Calculated properties

| compound | symmetry | case | theory | remark | result |
|---|---|---|---|---|---|
| GeSiO4 | P-421m | (100) surface, 8.7 Å film | PBEsol+D3(BJ) | doubtful: it includes the strain energy of another functional's geometry | surface energy 1.5 J/m² |
| hcp Re(11-20) slab | - | 5.5-Å-thick slab | r²SCAN+SOC | - | density of states within about 0.2 eV of the Fermi level 0.932 states/eV per atom |